| crystal | case | method | remark | result |
|---|---|---|---|---|
| initially bare α-Al2O3(0001), after adsorbing 15.3 HCl per nm² | 1.37 nm² cell | rev-vdW-DF2//r2SCAN+rVV10 | a rebuilt layer, which a real surface needn't reach | surface-modification-induced change in vacuum level relative to the electrostatic potential at the slab center 2.65 eV |
| amorphous InGaZnO_x (In/Ga/Zn molar ratio 1/3/2) | In atom (neighbours O at 2.10, 2.14, 2.15, 2.18 and 2.19 Å; nearest metal Ga at 3.01 Å; 2.41 Å from the defect) at an O vacancy (charge +1; the missing O was bonded to 3 In and 1 Ga; nearest metals Ga at 1.8 Å, In at 2.4 Å, In at 2.5 Å, In at 2.6 Å and Zn at 3.0 Å) | r²SCAN | not checked against measurements; a learned potential made the glass; this method's Ga and In couplings were 30 to 70% too small in two measured radicals; the isotropic part lacks core polarization; this form is never the stable one in HSE06 | isotropic hyperfine parameter a for In-115 272 MHz; ¹¹⁵In A-tensor principal value (smallest by absolute value) 263 MHz; ¹¹⁵In hyperfine interaction along the principal axis of second-strongest coupling 263 MHz; ¹¹⁵In A-tensor principal value (largest by absolute value) 291 MHz |
| reaction Ru(Me-amd)* → Ru* + Me-amd* on Al-terminated RuAl(100) | Me-amd: N,N'-dimethylacetamidinate | rev-vdW-DF2 | - | TS Ru···N distance (bond cleavage) 2.43 angstrom; TS imaginary mode frequency with a frozen slab (absolute value) 40 cm^-1; net charge on the adsorbate at the saddle point (Bader partitioning) -2.34 e; zero-point energy correction to the forward activation energy -0.05 eV |
| adsorbed CO₂ species on the N-terminated (101̄1) facet of ε-phase TaN | - | detailed balance with unit sticking on RPBE//rev-vdW-DF2 | the same calculation in rev-vdW-DF2 missed its lab check on binding energies | log10 of the rate constant for desorption in s⁻¹ at 200 °C 0.3; log10 of the rate constant for desorption in s⁻¹ at 300 °C 3.2; log10 of the rate constant for desorption in s⁻¹ at 400 °C 5.2 |